{"compound": "4H-SiC", "space_group": "P63mc", "system": "P on C's site next to a vacancy of C, 4H polytype, charge +1, Cs symmetry", "method": "RPBE at r2SCAN's lattice", "mean separation of the defect's phosphorus atom from 3 neighbouring silicon atoms [angstrom]": 2.174}